Relaxed structures from a DFT study of the N-terminated rock-salt TaN(111) / L12 Al3Sc(111) junction

They can include metastable forms and reference structures, such as a clean host or a free molecule. Learned potentials proposed many of the starting structures, and made any amorphous part.

The stack (Al60N52Sc20Ta52), relaxed in r2SCAN under constraints:
184
Lattice="11.384 0 0 -5.692 9.8588 0 0 0 33" pbc="T T F"
Ta 1.751 0.506 6.5
Ta 10.07 1.264 6.5
Ta 7.006 2.022 6.5
Ta 3.941 2.781 6.5
Ta 0.876 3.539 6.5
Ta -2.189 4.297 6.5
Ta 6.13 5.056 6.5
Ta 3.065 5.814 6.5
Ta 0 6.573 6.5
Ta -3.065 7.331 6.5
Ta 5.254 8.089 6.5
Ta 2.189 8.848 6.5
Ta -0.876 9.606 6.5
N 6.568 0.253 7.742
N 3.503 1.011 7.742
N 0.438 1.77 7.742
N 8.757 2.528 7.742
N 5.692 3.286 7.742
N 2.627 4.045 7.742
N -0.438 4.803 7.742
N 7.881 5.561 7.742
N 4.816 6.32 7.742
N 1.751 7.078 7.742
N -1.314 7.836 7.742
N -4.378 8.595 7.742
N 3.941 9.353 7.742
Ta 0 0 8.984
Ta 8.319 0.758 8.984
Ta 5.254 1.517 8.984
Ta 2.189 2.275 8.984
Ta -0.876 3.033 8.984
Ta 7.443 3.792 8.984
Ta 4.378 4.55 8.984
Ta 1.314 5.309 8.984
Ta -1.751 6.067 8.984
Ta 6.568 6.825 8.984
Ta 3.503 7.584 8.984
Ta 0.438 8.342 8.984
Ta -2.627 9.1 8.984
N 10.069 1.214 10.205
N 7.128 2.104 10.216
N 3.835 2.883 10.235
N 0.882 3.547 10.187
N 6.095 4.842 10.212
N 3.111 5.839 10.218
N -0.052 6.597 10.214
N 5.134 8.203 10.206
N 2.188 8.824 10.248
N -0.93 9.432 10.226
N 1.759 0.539 10.262
N -2.138 4.336 10.252
N -2.91 7.351 10.265
Ta 6.458 0.368 11.369
Ta 5.051 6.352 11.376
Ta -4.443 8.505 11.402
Ta 3.636 1.012 11.47
Ta 5.608 3.095 11.547
Ta 7.746 5.624 11.451
Ta 1.747 7.062 11.533
Ta 0.409 1.856 11.568
Ta 8.933 2.538 11.579
Ta 2.486 4.155 11.599
Ta -0.266 4.797 11.616
Ta 3.892 9.413 11.637
Ta -1.224 7.828 11.779
N 7.44 3.75 12.537
N 4.39 4.624 12.572
N 8.136 0.787 12.652
N -1.816 6.011 12.72
N 3.684 7.568 12.67
N -2.67 9.127 12.736
N -5.599 9.831 12.679
N 2.22 2.194 12.752
N 6.641 6.971 12.81
N 0.404 8.524 12.811
N 5.243 1.24 12.893
N -0.673 3.112 12.897
N 1.191 4.821 13.182
Ta 10.029 1.255 13.79
Ta 6.228 5.072 13.818
Ta 2.992 5.841 13.823
Ta 2.211 8.786 13.842
Ta 6.977 2.097 13.899
Ta 4.038 2.852 13.88
Ta -2.244 4.221 13.887
Ta 0.139 6.535 13.888
Ta 5.199 8.058 14.246
Ta 2.025 0.495 14.265
Ta -2.822 7.477 14.276
Ta -0.985 9.606 14.359
Ta 0.884 3.536 14.768
N 4.845 6.21 14.924
N -4.451 8.588 14.904
N 0.329 1.617 15.035
N 2.831 4.104 15.002
N 7.902 5.536 14.99
N 3.82 9.399 15.022
N 8.696 2.468 15.129
N 5.763 3.387 15.094
N -0.668 4.819 15.215
N 1.904 7.028 15.159
N 6.679 0.37 15.283
N 3.71 1.443 15.441
N -0.917 7.597 15.362
Al 8.073 1.162 16.528
Sc 0.894 8.411 16.631
Al 5.265 1.033 16.776
Sc 3.736 3.516 16.849
Al -0.534 5.987 16.782
Al 5.146 6.18 16.81
Al -0.109 1.228 16.871
Sc -1.817 3.571 16.852
Al 6.538 3.594 16.867
Al 2.311 6.044 16.85
Al 7.931 5.97 16.871
Al -1.882 8.385 16.89
Al 4.018 8.817 16.874
Al 2.575 0.978 17.047
Sc -4.585 8.527 17.008
Al 1.007 3.7 17.413
Al 2.374 9.308 19.101
Sc 6.68 1.893 19.154
Al 9.54 1.878 19.17
Al 8.099 4.326 19.247
Al 5.235 4.372 19.216
Al 0.974 6.826 19.182
Sc 3.814 6.877 19.211
Al -0.406 9.249 19.197
Al 3.873 1.88 19.286
Sc -1.887 6.784 19.254
Al 6.66 6.829 19.283
Al 5.313 9.307 19.306
Sc 1.05 1.876 19.404
Al -0.505 4.339 19.381
Al 2.503 4.361 19.4
Al -3.25 9.255 19.371
Sc 3.859 0.244 21.637
Al 6.688 0.247 21.613
Sc 9.519 0.258 21.583
Al 5.265 2.723 21.624
Al 8.107 2.714 21.62
Sc 6.679 5.176 21.621
Al -0.419 7.653 21.638
Al 2.393 7.671 21.612
Al 0.998 0.234 21.704
Al -0.452 2.726 21.677
Al 2.445 2.729 21.696
Al -1.868 5.185 21.676
Sc 0.991 5.204 21.651
Al 3.848 5.205 21.677
Al -3.291 7.643 21.666
Al 5.258 7.658 21.652
Al -0.427 1.07 24.038
Al 2.419 1.07 24.038
Al 5.265 1.07 24.038
Al 8.111 1.07 24.038
Sc -1.85 3.534 24.038
Al 0.996 3.534 24.038
Sc 3.842 3.534 24.038
Al 6.688 3.534 24.038
Al -3.273 5.999 24.038
Al -0.427 5.999 24.038
Al 2.419 5.999 24.038
Al 5.265 5.999 24.038
Sc -4.696 8.464 24.038
Al -1.85 8.464 24.038
Sc 0.996 8.464 24.038
Al 3.842 8.464 24.038
Sc 0.996 1.891 26.411
Al 3.842 1.891 26.411
Sc 6.688 1.891 26.411
Al 9.534 1.891 26.411
Al -0.427 4.356 26.411
Al 2.419 4.356 26.411
Al 5.265 4.356 26.411
Al 8.111 4.356 26.411
Sc -1.85 6.821 26.411
Al 0.996 6.821 26.411
Sc 3.842 6.821 26.411
Al 6.688 6.821 26.411
Al -3.273 9.285 26.411
Al -0.427 9.285 26.411
Al 2.419 9.285 26.411
Al 5.265 9.285 26.411

The stack (Al60N52Sc20Ta52), relaxed in r2SCAN under constraints:
184
Lattice="11.384 0 0 -5.692 9.8588 0 0 0 33" pbc="T T F"
Ta 1.751 0.506 6.5
Ta 10.07 1.264 6.5
Ta 7.006 2.022 6.5
Ta 3.941 2.781 6.5
Ta 0.876 3.539 6.5
Ta -2.189 4.297 6.5
Ta 6.13 5.056 6.5
Ta 3.065 5.814 6.5
Ta 0 6.573 6.5
Ta -3.065 7.331 6.5
Ta 5.254 8.089 6.5
Ta 2.189 8.848 6.5
Ta -0.876 9.606 6.5
N 6.568 0.253 7.742
N 3.503 1.011 7.742
N 0.438 1.77 7.742
N 8.757 2.528 7.742
N 5.692 3.286 7.742
N 2.627 4.045 7.742
N -0.438 4.803 7.742
N 7.881 5.561 7.742
N 4.816 6.32 7.742
N 1.751 7.078 7.742
N -1.314 7.836 7.742
N -4.378 8.595 7.742
N 3.941 9.353 7.742
Ta 0 0 8.984
Ta 8.319 0.758 8.984
Ta 5.254 1.517 8.984
Ta 2.189 2.275 8.984
Ta -0.876 3.033 8.984
Ta 7.443 3.792 8.984
Ta 4.378 4.55 8.984
Ta 1.314 5.309 8.984
Ta -1.751 6.067 8.984
Ta 6.568 6.825 8.984
Ta 3.503 7.584 8.984
Ta 0.438 8.342 8.984
Ta -2.627 9.1 8.984
N 7.026 1.983 10.12
N -2.085 4.332 10.144
N 1.92 0.497 10.235
N 9.957 1.378 10.225
N 3.846 2.8 10.22
N 3.147 5.738 10.228
N -0.13 6.538 10.227
N 5.192 7.952 10.224
N -0.855 9.542 10.207
N 0.881 3.619 10.268
N 6.043 5.074 10.26
N -3.081 7.365 10.263
N 2.215 8.984 10.254
Ta 1.715 7.095 11.276
Ta 0.465 1.716 11.396
Ta 8.593 2.741 11.449
Ta 5.663 3.115 11.458
Ta 7.907 5.454 11.481
Ta -4.564 8.701 11.496
Ta 4.108 9.454 11.488
Ta 6.466 0.424 11.586
Ta 3.697 1.019 11.577
Ta 2.546 4.222 11.702
Ta -0.61 4.797 11.696
Ta 4.644 6.372 11.725
Ta -1.318 7.868 11.653
N 8.326 0.858 12.63
N 2.268 2.261 12.606
N -0.912 3.012 12.565
N 6.611 6.842 12.612
N 7.304 3.875 12.744
N 4.358 4.39 12.71
N 1.231 5.417 12.703
N 3.373 7.712 12.711
N 0.505 8.408 12.653
N -2.724 9.15 12.696
N 0.002 0.037 12.806
N -1.923 5.991 12.797
N 5.133 1.535 12.952
Ta 10.128 1.434 13.838
Ta -0.122 6.66 13.799
Ta 6.894 2.149 13.906
Ta 5.969 5.208 13.916
Ta 1.681 0.502 13.987
Ta 3.11 5.865 13.995
Ta -2.975 7.403 14.009
Ta 2.107 8.74 14.046
Ta 3.927 2.834 14.259
N 0.4 1.759 14.977
N 8.745 2.555 15.036
N 5.653 3.39 15.009
N 2.543 4.097 15.039
N -4.348 8.674 15.037
N 3.764 9.567 15.037
N 6.744 0.379 15.103
N 7.657 5.677 15.148
N 1.629 7.142 15.056
N -1.26 7.86 15.113
N 4.856 6.477 15.177
N 3.433 1.085 15.33
N -0.456 4.962 15.29
Ta 5.219 8.355 15.652
Ta -0.768 9.68 15.737
Ta 0.857 3.508 15.755
Ta -2.363 4.391 15.798
Sc 8.396 0.945 16.427
Sc 0.233 6.499 16.7
Sc 6.229 5.815 16.837
Sc 3.025 1.277 17.731
Al -4.18 8.505 18.047
Al 0.11 1.156 18.126
Al 5.904 1.183 18.221
Al 7.455 3.54 18.175
Al -1.172 3.613 18.224
Al 4.552 3.759 18.21
Al -2.521 6.045 18.21
Al 3.011 6.208 18.211
Al -1.241 8.607 18.228
Al 1.643 3.874 18.263
Al 1.567 8.632 18.312
Al 4.41 8.595 18.261
Al 7.276 6.92 20.388
Al -2.681 9.416 20.444
Al 1.604 2.011 20.464
Al 4.456 2.03 20.454
Al 7.326 1.998 20.492
Al 10.127 1.98 20.467
Al 0.185 4.502 20.512
Al 5.899 4.504 20.477
Al -1.208 6.913 20.468
Al 1.585 6.929 20.536
Al 4.458 6.932 20.481
Al 3.019 9.429 20.541
Sc 3.039 4.474 20.684
Sc 8.739 4.461 20.701
Sc 0.159 9.414 20.713
Sc 5.883 9.411 20.656
Sc 0.188 2.827 22.918
Sc 5.881 2.83 22.93
Sc -2.663 7.761 22.901
Al 1.614 0.368 22.954
Al 4.438 0.371 22.97
Al 7.302 0.368 22.985
Al 10.154 0.364 22.972
Al 3.034 2.819 22.958
Al 8.725 2.83 22.978
Al -1.238 5.297 22.98
Al 1.613 5.297 22.977
Al 4.464 5.296 22.967
Al 7.3 5.297 22.967
Al 0.187 7.759 22.984
Sc 3.035 7.762 22.96
Al 5.884 7.762 22.959
Al 0.19 1.189 25.342
Sc 3.036 1.189 25.342
Al 5.882 1.189 25.342
Sc 8.728 1.189 25.342
Al -1.233 3.654 25.342
Al 1.613 3.654 25.342
Al 4.459 3.654 25.342
Al 7.305 3.654 25.342
Al -2.656 6.119 25.342
Sc 0.19 6.119 25.342
Al 3.036 6.119 25.342
Sc 5.882 6.119 25.342
Al -4.079 8.583 25.342
Al -1.233 8.583 25.342
Al 1.613 8.583 25.342
Al 4.459 8.583 25.342
Al 1.613 2.011 27.715
Al 4.459 2.011 27.715
Al 7.305 2.011 27.715
Al 10.151 2.011 27.715
Al 0.19 4.476 27.715
Sc 3.036 4.476 27.715
Al 5.882 4.476 27.715
Sc 8.728 4.476 27.715
Al -1.233 6.94 27.715
Al 1.613 6.94 27.715
Al 4.459 6.94 27.715
Al 7.305 6.94 27.715
Al -2.656 9.405 27.715
Sc 0.19 9.405 27.715
Al 3.036 9.405 27.715
Sc 5.882 9.405 27.715

The stack (Al60N52Sc20Ta52), relaxed in r2SCAN under constraints:
184
Lattice="11.384 0 0 -5.692 9.8588 0 0 0 33" pbc="T T F"
Ta 1.751 0.506 6.5
Ta 10.07 1.264 6.5
Ta 7.006 2.022 6.5
Ta 3.941 2.781 6.5
Ta 0.876 3.539 6.5
Ta -2.189 4.297 6.5
Ta 6.13 5.056 6.5
Ta 3.065 5.814 6.5
Ta 0 6.573 6.5
Ta -3.065 7.331 6.5
Ta 5.254 8.089 6.5
Ta 2.189 8.848 6.5
Ta -0.876 9.606 6.5
N 6.568 0.253 7.742
N 3.503 1.011 7.742
N 0.438 1.77 7.742
N 8.757 2.528 7.742
N 5.692 3.286 7.742
N 2.627 4.045 7.742
N -0.438 4.803 7.742
N 7.881 5.561 7.742
N 4.816 6.32 7.742
N 1.751 7.078 7.742
N -1.314 7.836 7.742
N -4.378 8.595 7.742
N 3.941 9.353 7.742
Ta 0 0 8.984
Ta 8.319 0.758 8.984
Ta 5.254 1.517 8.984
Ta 2.189 2.275 8.984
Ta -0.876 3.033 8.984
Ta 7.443 3.792 8.984
Ta 4.378 4.55 8.984
Ta 1.314 5.309 8.984
Ta -1.751 6.067 8.984
Ta 6.568 6.825 8.984
Ta 3.503 7.584 8.984
Ta 0.438 8.342 8.984
Ta -2.627 9.1 8.984
N -0.908 9.597 10.14
N 1.754 0.576 10.212
N 10.268 1.315 10.18
N 6.989 1.949 10.172
N 3.914 2.7 10.22
N 0.866 3.457 10.157
N -2.181 4.229 10.179
N 6 5.228 10.238
N 3.229 5.874 10.217
N -0.034 6.595 10.154
N -3.046 7.263 10.221
N 5.272 8.049 10.209
N 2.06 8.831 10.212
Ta 5.773 3.343 11.367
Ta 2.576 4.117 11.388
Ta 3.908 9.416 11.369
Ta 8.774 2.286 11.461
Ta 7.795 5.298 11.49
Ta 1.739 6.862 11.457
Ta -4.394 8.638 11.525
Ta 6.355 0.301 11.55
Ta 3.476 0.685 11.64
Ta -1.137 7.885 11.58
Ta 0.547 1.795 11.734
Ta 4.79 6.224 11.847
N 0.01 0.004 12.413
N -0.913 2.891 12.525
N 1.265 5.246 12.529
N 7.478 3.59 12.624
N -1.896 6.153 12.639
N 6.605 6.797 12.649
N 3.458 7.613 12.567
N 0.516 8.292 12.632
N 8.222 0.708 12.663
N 5.23 1.607 12.673
N 2.244 2.265 12.669
N 4.376 4.476 12.657
N -2.643 8.926 12.781
Ta -0.551 4.75 12.928
Ta 3.857 2.833 13.812
Ta 2.174 8.803 13.768
Ta -3.235 7.32 13.88
Ta 7.046 2.134 14.123
N 6.586 0.287 14.932
N -0.517 4.683 14.884
N 2.76 4.084 15.04
N 1.699 7.161 15.02
N 3.856 9.32 15.025
N 3.499 1.072 15.122
N 5.733 3.262 15.069
N 7.983 5.549 15.117
N -4.39 8.554 15.129
N 8.694 2.474 15.193
N 4.835 6.267 15.22
N -1.453 7.885 15.52
Ta -0.03 6.544 15.674
Ta 1.041 3.7 15.84
Ta 5.185 8.116 15.808
Ta -0.795 9.742 15.773
Ta 1.812 0.421 15.891
N 0.368 1.789 15.916
Ta 6.208 4.978 15.852
Ta 2.964 5.919 15.852
Ta -2.255 4.254 16.04
Ta 9.845 1.104 16.06
Sc -1.981 7.294 17.888
Sc 6.54 2.271 18.045
Al -0.501 4.844 18.137
Al 3.62 2.192 18.244
Al 2.195 4.679 18.221
Al 0.934 7.216 18.213
Al 2.336 9.647 18.245
Sc 0.726 2.204 18.344
Al 6.528 7.169 18.316
Al 5.147 9.556 18.303
Al 9.333 2.375 18.438
Al 4.99 4.612 18.357
Al 7.842 4.783 18.351
Al -3.385 9.665 18.445
Al -0.533 9.71 18.443
Sc 3.728 7.127 18.497
Al 6.56 0.637 20.647
Al -2.009 5.564 20.607
Al -3.402 7.978 20.648
Al -0.591 7.984 20.61
Al 0.845 0.593 20.708
Al 5.121 3.038 20.654
Al -0.595 3.093 20.704
Al 2.264 3.066 20.662
Al 7.919 3.071 20.666
Sc 0.838 5.535 20.676
Al 3.667 5.502 20.744
Al 2.259 8.011 20.719
Al 5.138 8.002 20.73
Sc 3.69 0.606 20.795
Sc 9.404 0.604 20.758
Sc 6.501 5.53 20.761
Sc -2.013 3.9 23.045
Sc 0.831 8.826 23.048
Al -0.584 1.435 23.105
Al 2.252 1.433 23.101
Al 5.122 1.429 23.098
Al 7.955 1.429 23.099
Al 0.835 3.897 23.088
Sc 3.683 3.878 23.062
Al 6.526 3.887 23.093
Al -3.422 6.36 23.083
Al -0.59 6.361 23.068
Al 2.25 6.358 23.098
Al 5.101 6.357 23.102
Sc -4.845 8.823 23.065
Al -2.004 8.806 23.091
Al 3.68 8.827 23.11
Sc 0.841 2.25 25.471
Al 3.687 2.25 25.471
Sc 6.533 2.25 25.471
Al 9.379 2.25 25.471
Al -0.582 4.715 25.471
Al 2.264 4.715 25.471
Al 5.11 4.715 25.471
Al 7.956 4.715 25.471
Sc -2.005 7.18 25.471
Al 0.841 7.18 25.471
Sc 3.687 7.18 25.471
Al 6.533 7.18 25.471
Al -3.428 9.644 25.471
Al -0.582 9.644 25.471
Al 2.264 9.644 25.471
Al 5.11 9.644 25.471
Al 0.841 0.607 27.843
Sc 3.687 0.607 27.843
Al 6.533 0.607 27.843
Sc 9.379 0.607 27.843
Al -0.582 3.072 27.843
Al 2.264 3.072 27.843
Al 5.11 3.072 27.843
Al 7.956 3.072 27.843
Al -2.005 5.537 27.843
Sc 0.841 5.537 27.843
Al 3.687 5.537 27.843
Sc 6.533 5.537 27.843
Al -3.428 8.001 27.843
Al -0.582 8.001 27.843
Al 2.264 8.001 27.843
Al 5.11 8.001 27.843

The stack (Al60N52Sc20Ta52), relaxed in r2SCAN under constraints:
184
Lattice="11.384 0 0 -5.692 9.8588 0 0 0 33" pbc="T T F"
Ta 1.751 0.506 6.5
Ta 10.07 1.264 6.5
Ta 7.006 2.022 6.5
Ta 3.941 2.781 6.5
Ta 0.876 3.539 6.5
Ta -2.189 4.297 6.5
Ta 6.13 5.056 6.5
Ta 3.065 5.814 6.5
Ta 0 6.573 6.5
Ta -3.065 7.331 6.5
Ta 5.254 8.089 6.5
Ta 2.189 8.848 6.5
Ta -0.876 9.606 6.5
N 6.568 0.253 7.742
N 3.503 1.011 7.742
N 0.438 1.77 7.742
N 8.757 2.528 7.742
N 5.692 3.286 7.742
N 2.627 4.045 7.742
N -0.438 4.803 7.742
N 7.881 5.561 7.742
N 4.816 6.32 7.742
N 1.751 7.078 7.742
N -1.314 7.836 7.742
N -4.378 8.595 7.742
N 3.941 9.353 7.742
Ta 0 0 8.984
Ta 8.319 0.758 8.984
Ta 5.254 1.517 8.984
Ta 2.189 2.275 8.984
Ta -0.876 3.033 8.984
Ta 7.443 3.792 8.984
Ta 4.378 4.55 8.984
Ta 1.314 5.309 8.984
Ta -1.751 6.067 8.984
Ta 6.568 6.825 8.984
Ta 3.503 7.584 8.984
Ta 0.438 8.342 8.984
Ta -2.627 9.1 8.984
N 0.063 6.511 10.115
N 1.615 0.614 10.202
N 10.213 1.228 10.238
N 6.86 2.009 10.224
N 3.934 2.813 10.198
N 0.886 3.565 10.166
N -2.124 4.438 10.228
N 6.124 4.878 10.237
N 3.005 5.633 10.245
N -3.052 7.306 10.157
N 5.302 8.189 10.184
N 2.087 8.931 10.208
N -0.773 9.648 10.175
Ta 8.773 2.548 11.305
Ta 4.862 6.327 11.349
Ta 3.422 0.85 11.429
Ta 2.022 7.16 11.545
Ta -4.202 8.652 11.457
Ta 3.821 9.378 11.544
Ta 7.724 5.714 11.593
Ta -0.483 4.816 11.73
Ta 6.5 0.158 11.76
Ta 0.416 1.572 11.791
Ta 5.751 3.264 11.835
Ta 2.63 4.062 11.822
N 8.277 0.785 12.397
N 2.183 2.265 12.431
N -0.816 3.031 12.412
N 7.489 3.824 12.41
N 5.244 1.478 12.477
N 4.393 4.548 12.478
N 1.274 5.327 12.453
N -1.81 6.008 12.576
N 0.506 8.248 12.567
N -2.591 9.091 12.611
N 6.537 6.878 12.685
N 3.606 7.563 12.716
N 5.669 9.735 12.716
Ta -1.295 7.787 13.139
Ta 5.277 8.027 13.788
N 2.7 4.042 15.136
N -1.343 7.795 15.109
N 6.622 0.2 15.227
N 8.818 2.453 15.185
N 5.731 3.3 15.175
N 3.511 0.909 15.26
N 0.542 1.661 15.325
N 7.817 5.502 15.337
N -0.369 4.792 15.351
N 4.89 6.447 15.361
N 1.784 7.097 15.384
N -4.506 8.494 15.396
N 4.073 9.2 15.382
Ta 7.016 2.024 15.924
Ta 3.976 2.695 15.922
Ta 10.123 1.203 15.973
Ta 0.983 3.484 15.965
Ta -2.171 4.258 15.965
Ta 3.118 5.787 15.988
Ta -0.001 6.596 16.149
Ta -3.088 7.276 16.146
Ta -0.786 9.579 16.118
Ta 1.85 0.379 16.173
Ta 6.079 5.023 16.169
Ta 2.218 8.864 16.153
Sc 5.274 8.06 16.881
Al -0.429 3.132 18.412
Al 5.351 3.188 18.429
Al -1.776 5.758 18.408
Al 6.736 0.746 18.451
Al 3.947 0.818 18.502
Al 1.193 5.674 18.489
Al 9.531 0.635 18.597
Sc 2.463 3.185 18.609
Sc 8.141 3.263 18.62
Al 4.057 5.696 18.585
Al 6.825 5.945 18.61
Al -3.241 8.364 18.607
Al 0.859 0.693 18.685
Al 2.659 8.035 18.701
Sc -0.286 8.146 18.687
Sc 5.36 1.609 20.923
Al 8.193 1.581 20.936
Al -1.761 4.071 20.916
Al 1.081 4.058 20.93
Al 3.956 4.069 20.919
Al 5.366 6.58 20.901
Al -4.634 8.985 20.938
Al 3.972 8.979 20.932
Sc -0.349 1.635 20.995
Al 2.501 1.587 20.964
Al 6.771 4.082 20.961
Sc -3.144 6.522 20.977
Al -0.329 6.524 20.974
Sc 2.491 6.506 21.005
Al -1.768 9.014 20.967
Al 1.118 9.006 20.979
Al 3.935 2.423 23.342
Al 6.777 2.431 23.346
Al 9.614 2.43 23.345
Sc -0.335 4.883 23.301
Al 2.515 4.875 23.343
Sc 5.354 4.892 23.32
Al 8.198 4.882 23.348
Al 6.788 7.349 23.348
Sc -3.176 9.818 23.334
Sc 2.514 9.826 23.334
Al 1.097 2.424 23.354
Al -1.751 7.356 23.352
Al 1.085 7.359 23.36
Al 3.928 7.352 23.357
Al -0.332 9.824 23.352
Al 5.359 9.826 23.354
Al 1.092 0.782 25.73
Al 3.938 0.782 25.73
Al 6.784 0.782 25.73
Al 9.63 0.782 25.73
Al -0.331 3.247 25.73
Sc 2.515 3.247 25.73
Al 5.361 3.247 25.73
Sc 8.207 3.247 25.73
Al -1.754 5.712 25.73
Al 1.092 5.712 25.73
Al 3.938 5.712 25.73
Al 6.784 5.712 25.73
Al -3.177 8.177 25.73
Sc -0.331 8.177 25.73
Al 2.515 8.177 25.73
Sc 5.361 8.177 25.73
Sc -0.331 1.604 28.103
Al 2.515 1.604 28.103
Sc 5.361 1.604 28.103
Al 8.207 1.604 28.103
Al -1.754 4.069 28.103
Al 1.092 4.069 28.103
Al 3.938 4.069 28.103
Al 6.784 4.069 28.103
Sc -3.177 6.533 28.103
Al -0.331 6.533 28.103
Sc 2.515 6.533 28.103
Al 5.361 6.533 28.103
Al -4.6 8.998 28.103
Al -1.754 8.998 28.103
Al 1.092 8.998 28.103
Al 3.938 8.998 28.103

The stack (Al57N52Sc19Ta52), relaxed in r2SCAN under constraints:
180
Lattice="11.384 0 0 -5.692 9.8588 0 0 0 33" pbc="T T F"
Ta 1.751 0.506 6.5
Ta 10.07 1.264 6.5
Ta 7.006 2.022 6.5
Ta 3.941 2.781 6.5
Ta 0.876 3.539 6.5
Ta -2.189 4.297 6.5
Ta 6.13 5.056 6.5
Ta 3.065 5.814 6.5
Ta 0 6.573 6.5
Ta -3.065 7.331 6.5
Ta 5.254 8.089 6.5
Ta 2.189 8.848 6.5
Ta -0.876 9.606 6.5
N 6.568 0.253 7.742
N 3.503 1.011 7.742
N 0.438 1.77 7.742
N 8.757 2.528 7.742
N 5.692 3.286 7.742
N 2.627 4.045 7.742
N -0.438 4.803 7.742
N 7.881 5.561 7.742
N 4.816 6.32 7.742
N 1.751 7.078 7.742
N -1.314 7.836 7.742
N -4.378 8.595 7.742
N 3.941 9.353 7.742
Ta 0 0 8.984
Ta 8.319 0.758 8.984
Ta 5.254 1.517 8.984
Ta 2.189 2.275 8.984
Ta -0.876 3.033 8.984
Ta 7.443 3.792 8.984
Ta 4.378 4.55 8.984
Ta 1.314 5.309 8.984
Ta -1.751 6.067 8.984
Ta 6.568 6.825 8.984
Ta 3.503 7.584 8.984
Ta 0.438 8.342 8.984
Ta -2.627 9.1 8.984
N 1.793 0.509 10.22
N 9.944 1.159 10.216
N 3.954 2.882 10.221
N 0.997 3.595 10.239
N 6.071 4.876 10.233
N -0.142 6.63 10.185
N -2.938 7.415 10.222
N 5.124 8.23 10.217
N 2.189 8.866 10.245
N -0.917 9.437 10.196
N 7.096 2.09 10.266
N -2.089 4.258 10.255
N 3.148 5.751 10.251
Ta 7.818 5.632 11.283
Ta 6.427 0.329 11.424
Ta 3.694 1.043 11.397
Ta 0.309 1.798 11.353
Ta 5.034 6.411 11.396
Ta 1.708 6.967 11.367
Ta -4.459 8.472 11.449
Ta -0.215 4.915 11.558
Ta 8.921 2.489 11.652
Ta 5.713 3.182 11.66
Ta 2.708 4.023 11.723
Ta -1.25 7.832 11.73
Ta 3.945 9.411 11.744
N 3.453 7.557 12.54
N 0.087 0.006 12.638
N 2.178 2.137 12.567
N 7.577 3.862 12.576
N -2.707 9.171 12.551
N 4.465 4.741 12.744
N -1.802 5.948 12.654
N 6.651 6.797 12.735
N 8.138 0.719 12.761
N -0.643 3.16 12.757
N 0.615 8.345 12.77
N 5.237 1.381 12.894
N 1.56 5.375 12.878
Ta 10.085 1.316 13.839
Ta 1.813 0.529 13.895
Ta 3.891 2.824 13.934
Ta 6.285 4.953 13.949
Ta 0.011 6.475 13.92
Ta -2.952 7.393 13.898
Ta 7.006 2.144 13.959
Ta 1.165 3.498 14.023
Ta -2.175 4.222 13.983
Ta -0.987 9.421 13.992
Ta 3.277 6.19 14.144
Ta 2.32 8.794 14.145
N 3.459 0.966 15.026
N 0.533 1.742 15.006
N -4.335 8.641 14.959
N 7.997 5.547 15.13
N 6.452 0.178 15.206
N 8.81 2.569 15.192
N 5.696 3.34 15.227
N -0.29 4.69 15.194
N 4.994 6.286 15.21
N 2.884 4.126 15.274
N 1.734 7.058 15.313
N -1.371 7.639 15.281
Ta 5.111 8.315 15.253
N 3.713 9.743 15.384
Sc 1.532 5.235 16.436
Sc 0.326 8.253 16.412
Al 4.373 3.759 16.612
Sc 7.469 3.866 16.605
Al -2.46 6.509 16.596
Al 9.032 1.281 16.654
Al 6.12 1.271 16.752
Al -0.986 3.889 16.794
Al 3.291 1.154 16.87
Al 0.455 1.38 16.852
Al -4.155 8.692 16.912
Al 5.673 6.32 17.014
Al 1.856 2.214 19.024
Al 7.529 2.154 18.992
Al -2.443 4.648 19.006
Al 3.269 4.686 18.998
Al -0.962 7.083 18.985
Al 3.255 9.555 19.029
Sc 4.69 2.149 19.071
Sc -1.018 2.199 19.078
Al 6.09 4.606 19.073
Al 0.45 4.658 19.097
Sc -3.856 7.059 19.133
Al -2.413 9.483 19.067
Al 0.443 9.528 19.074
Al -5.344 9.56 19.131
Sc 1.848 7.106 19.205
Al 4.632 7.221 19.203
Sc -1.026 5.462 21.427
Sc 1.839 0.534 21.465
Al 4.681 0.517 21.465
Sc 7.522 0.547 21.453
Al 10.364 0.528 21.471
Al 0.417 3.007 21.467
Al 3.245 2.998 21.463
Al 6.099 2.989 21.484
Al 8.934 3.005 21.47
Al 1.827 5.444 21.506
Sc 4.674 5.447 21.458
Al 7.519 5.441 21.488
Al -2.428 7.924 21.482
Al 0.395 7.931 21.497
Al 3.252 7.939 21.527
Al 6.098 7.925 21.508
Al 0.408 1.352 23.869
Al 3.254 1.352 23.869
Al 6.1 1.352 23.869
Al 8.946 1.352 23.869
Al -1.015 3.817 23.869
Sc 1.831 3.817 23.869
Al 4.677 3.817 23.869
Sc 7.523 3.817 23.869
Al -2.438 6.281 23.869
Al 0.408 6.281 23.869
Al 3.254 6.281 23.869
Al 6.1 6.281 23.869
Al -3.861 8.746 23.869
Sc -1.015 8.746 23.869
Al 1.831 8.746 23.869
Sc 4.677 8.746 23.869
Sc -1.015 2.174 26.242
Al 1.831 2.174 26.242
Sc 4.677 2.174 26.242
Al 7.523 2.174 26.242
Al -2.438 4.638 26.242
Al 0.408 4.638 26.242
Al 3.254 4.638 26.242
Al 6.1 4.638 26.242
Sc -3.861 7.103 26.242
Al -1.015 7.103 26.242
Sc 1.831 7.103 26.242
Al 4.677 7.103 26.242
Al -5.284 9.568 26.242
Al -2.438 9.568 26.242
Al 0.408 9.568 26.242
Al 3.254 9.568 26.242
